{"compound": "AgAlGe", "space_group": "F4̄3m, No. 216", "method": "PET-OMAD-S (machine-learned potential)", "remark": "without LO-TO splitting", "top optical phonon [cm-1]": 228}
{"compound": "YSc2InN4", "space_group": "P4/mmm", "method": "GGA-PBEsol", "shear modulus (Hill average) [GPa]": 130.0, "Young's modulus (Hill average) [GPa]": 317.2, "elastic constant C11 [GPa]": 353.1, "elastic constant C12 [GPa]": 106.1, "elastic constant C13 [GPa]": 108.0}